Simulation summary

## otherwise H-terminated Si(001)-(2×1), reaction SiHCl3(g) → SiHCl2* + Cl* (dissociative adsorption) at the two atoms of one dimer (bare Si and bare Si), surface cell area 2.36 nm²
HSE06-D3(BJ)//r2SCAN+rVV10 with a ωB97M-V cluster correction results
remark: not checked against measurements
adsorption energy prior to reaction, negative for binding: -0.50 eV
energy change on going from the separated reactants to the product: -2.54 eV

## the reaction Al(acac)(CH3)* → Al(acac)* + CH3* on Ni(111), acac: acetylacetonate
rev-vdW-DF2 results
remark: this method puts whole depositions too far uphill
ΔE_rxn (species adsorbed separately): 0.05 eV

## bare ruthenium(0001), reaction EtSH → SEt* + H* (by S-H scission; EtSH = ethanethiol), 1.01 nm² surface unit cell
rev-vdW-DF2//r2SCAN+rVV10 results
remark: r2SCAN+rVV10 missed its lab check on barriers
Ea from the adsorbed state: 0.19 eV
saddle-point energy relative to the isolated reactants: -1.50 eV

## m-HfO2, N_O-S_O complex, charge +1, on the O site with 3 Hf at 2.04 to 2.14 Å, atom: Hf with 5 O at 2.06 to 2.22 Å, 1 N at 2.22 Å and 1 S at 2.42 Å, 2.2 Å from the defect
r2SCAN ΔSCF results
remark: such values missed their lab check, which had only other elements; the frozen core may make Hf's shifts 10 to 20% too large
Hf 4f BE shift vs. pristine crystal: -0.17 eV
initial-state contribution to the Hf 4f core-level shift relative to the perfect crystal: 0.05 eV
final-state contribution to the Hf 4f core-level shift relative to the perfect crystal: -0.22 eV

## a-In–Ga–Zn–O with cation ratio In:Ga:Zn = 2:1:1, O atom (bonded to 2 In and 1 Zn; to 2 In and 2 Zn without the defect; 3.30 Å from the defect) at an O vacancy (charge +2; the missing O was bonded to 1 In, 1 Ga and 2 Zn; nearest metals Zn at 1.9 Å, In at 2.4 Å, Zn at 2.8 Å, Ga at 2.8 Å and Ga at 3.6 Å)
r²SCAN results
remark: such values missed their lab check; a learned potential made the glass; includes a lasting rearrangement of the glass
oxygen-17 quadrupolar coupling C_Q: 3.04 MHz
electric-field-gradient (EFG) asymmetry η: 0.53

## Zn and Zr co-doped wurtzite AlN (16.7% and 16.7% of cation sites, respectively), (0001) film, -3% biaxial strain, one Al32Zn8Zr8N48 SQS, single-domain
r²SCAN results
remark: the same calculation in r2SCAN+rVV10 missed its lab check
piezoelectric modulus d33,f of a laterally clamped film along the surface normal: 4.00 pm/V

## gas-phase dissociative ionization e⁻ + GaCl2(OMe) → GaCl2⁺ + OCH3 + 2 e⁻
PBE0-D3(BJ)//ωB97X-D3(BJ) results
remark: not checked against measurements
0 K thermochemical limit for the reaction: 11.59 eV

## B substituting for Si at the (103)[010] symmetric tilt grain boundary in C11b WSi2, one solute atom per 1.00 nm²
RPBE results
remark: not checked against measurements
free-surface minus interface segregation energy per solute atom (Rice-Wang, negative = embrittling), with the most stable site on either fracture surface: -0.27 eV

## wurtzite-structure AlN with 16.7% of its cation sites occupied by Y, (0001) film, εxx = εyy = -1%, single SQS cell (Al40Y8N48)
LDA results
remark: not checked against measurements
a: 3.174 Å
lattice constant c: 5.074 Å

## amorphous InGaZnO4 (a-InGaZnO4), O atom (bonded to 2 In and 1 Zn; 2.76 Å from the defect) at an O vacancy (charge 0; the missing O was bonded to 1 In, 1 Ga and 2 Zn; nearest metals Zn at 1.5 Å, Ga at 2.0 Å, Zn at 2.3 Å, In at 2.9 Å and Ga at 3.3 Å)
r²SCAN results
remark: such values missed their lab check; a learned potential made the glass; the sign means little, as η is near 1
oxygen-17 quadrupolar coupling C_Q: 4.00 MHz
electric-field-gradient (EFG) asymmetry η: 0.97

## rutile TiO2 with 2 Sc for Ti and 1 O vacancy in 8 formula units, lowest arrangement found, (110) film clamped to the lattice of MoO2, space group Cm, the ideal rutile cell's axes a ≤ b
PBEsol on r2SCAN+rVV10 geometries results
remark: this method missed its lab check; for one orientation of the dopants
electronic contribution to the permittivity along a: 5.17
bb component of the electronic dielectric tensor: 5.11
optical dielectric constant along the c axis: 5.99

## gas-phase dissociative electron attachment e⁻ + SbH2(NHMe) → SbH(NHMe) + H⁻
B2GP-PLYP-D3(BJ)//ωB97X-D3(BJ) results
remark: not checked against measurements
0 K thermochemical limit for the reaction: 2.10 eV

## Ru_4 cluster adsorbed on Ti(0001), most stable horizontal arrangement
PBEsol results
remark: the program warned about an electronic state; the slab's magnetism may be an artefact
minimum Ru–Ru distance within the cluster: 2.87 Å
minimum distance to surface Ti atoms: 2.28 Å
sum of the Hirshfeld spin moments of the cluster atoms: 0.0 μ_B
E_adh (vs. isolated cluster at its as-adsorbed geometry, positive if bound): 25.64 eV

## O-vacancy defect near the interface of an amorphous ZrO2 film on amorphous SiO2, 0.8 Å into the amorphous SiO2 from interface 1, total charge +1, reaction: H in the O vacancy → the vacancy + H on a nearby anion
HSE06 + transition-state theory with a kT/h prefactor results
remark: one path at one site in one model; not checked against measurements
order of magnitude, log10(k/s⁻¹), of the forward rate with zero-point vibrational energy correction at 125 °C: 0.6
order of magnitude, log10(k/s⁻¹), of the forward rate with zero-point vibrational energy correction at 400 °C: 5.8
log10 of the ZPE-corrected reverse rate constant in s⁻¹ at 125 °C: -6.8
log10 of the ZPE-corrected reverse rate constant in s⁻¹ at 400 °C: 1.5

## WC (P-6m2), O_i diffusion, along the [001] axis of maximum diffusivity
RPBE + harmonic transition-state theory on rescaled r2SCAN geometries and vibrations results
remark: not checked against measurements; a lower path may have been missed; most of the impurity would be trapped at vacancies, so a measured diffusivity would be lower
base-10 logarithm of the diffusivity D (m²/s) at 100 °C: -42.4
base-10 logarithm of the diffusivity D (m²/s) at 400 °C: -25.9
base-10 logarithm of the diffusivity D (m²/s) at 800 °C: -18.3
diffusion activation energy Q (from the slope of the Arrhenius plot at 400 °C): 2.75 eV
log10 D0 (D0 in m²/s, T = 400 °C): -5.3

## surface reaction CHCHCHCCHCO(ads) + O(ads) → CCHCHCCHCO(ads) + OH(ads) on Ir(111)
rev-vdW-DF2 results
remark: not checked against measurements
ΔE_rxn (species adsorbed separately): 0.29 eV